Computed values

## YScPd$_2$ (space group Fm$\bar{3}$m, cubic), neutral Sc vacancy, supercell size: 32 atoms
r²SCAN results
average DOS within approximately ±0.4 eV of the Fermi level: 0.587 states/eV per atom

## AlB2-type VB2 (space group P6/mmm), W substituting for V, 1 in 8
GGA-PBEsol results
average DOS within approximately ±0.4 eV of the Fermi level: 0.391 states/eV per atom

## Sr$_2$Ag$_3$In$_6$ (space group P31m, trigonal), neutral interstitial H, supercell size: 33 atoms
HSE results
average DOS within approximately ±0.4 eV of the Fermi level: 0.339 states/eV per atom

## MoRh$_7$ (space group Fm$\bar{3}$m, cubic), neutral Mo-on-Rh antisite defect (next to 2 Mo and 10 Rh), supercell size: 32 atoms
N12 results
average DOS within approximately ±0.4 eV of the Fermi level: 1.160 states/eV per atom

## Rh$_3$NiGa$_2$ (space group P4/mmm, tetragonal)
HSE12 results
average DOS within approximately ±0.4 eV of the Fermi level: 0.266 states/eV per atom
spin polarization near the Fermi level: -49.99 %
maximum local spin moment: 1.291 μB

## Sc$_2$Ag$_3$ (space group I4/mmm, tetragonal), neutral Sc-on-Ag antisite defect (next to 6 Ag and 8 Sc), supercell size: 25 atoms
r²SCAN results
average DOS within approximately ±0.4 eV of the Fermi level: 0.752 states/eV per atom

## Ti5Ga2N3 (space group R-3m), Hf substituting for Ti (site 1 of 3), 6.67% Hf
r²SCAN results
average DOS within approximately ±0.4 eV of the Fermi level: 0.446 states/eV per atom

## NbAu2Ag (space group Cm), neutral Au interstitial, 36-atom cell
r²SCAN results
average DOS within approximately ±0.4 eV of the Fermi level: 0.469 states/eV per atom